With evGW@r2SCAN, we obtain for rhombohedral LiScHf2O6 [No. 146] a calculated energy gap of 7.8 eV.